First-principles data

crystal	space group	system	functional	result
WP	I4_1md	-	the Boltzmann equation for a metal (r²SCAN, scaled by Ziman's formula, with PBEsol's spin-orbit correction)	phonon-limited resistivity at 77 K by Ziman's formula in r2SCAN, with any correction for spin-orbit coupling 4.24 μΩ cm
CuPd4O5	C2/c	temperature: 300	Boltzmann equation in PET-MAD, on a structure that the potential relaxed and DFT didn't	share of the lattice thermal conductivity that is tunnelling between modes at 300 K by the Boltzmann equation in a learned potential 1.00 %; share of the heat-carrying phonons' scattering that is by four-phonon collisions at 300 K by the Boltzmann equation in a learned potential 9.0 %; free path beyond which half of the heat is carried at 300 K by the Boltzmann equation in a learned potential 107.6 nm; lattice thermal conductivity along a at 300 K by the Boltzmann equation in a learned potential 30.28 W/(m K); lattice thermal conductivity along b at 300 K by the Boltzmann equation in a learned potential 31.86 W/(m K); lattice thermal conductivity along c at 300 K by the Boltzmann equation in a learned potential 35.93 W/(m K)
HfZrRu2Te2	P-4m2	(112)-oriented surface	DFT (r2SCAN)	ionization potential 3.84 eV
Li4RuGa2	R-3m	-	DFT (r2SCAN)	density 4.37 g/cm³; energy above competing phases 32 meV/atom; cohesive energy 2.86 eV/atom; states at Fermi level 0.34 per eV per atom